First-principles data

Compound & Space group & Method & Bulk modulus [GPa] \\
\hline
AuIn2Ga & R3m & GGA-PBEsol & 59 \\
Na3Ta2NbO9 & Cmmm & SevenNet-l3i5 (machine-learned potential) & 189 \\
PtHfSi & P-62m, No. 189 & MACE-MPA-0 (machine-learned potential) & 191 \\
SrPdP & I41md & DFT-LDA & 93 \\
In6CuCo2Pd3 & R-3, No. 148 & SevenNet-l3i5 (machine-learned potential) & 83 \\
In3Ga3As4P2 & P3m1 & PET-MAD-S 1.6 (machine-learned potential) & 62 \\
IrPt2Al2 & P-3m1 & vdW-DF-cx & 186 \\
NbTi2Si2 & P4/mbm, No. 127 & GGA-PBEsol & 170 \\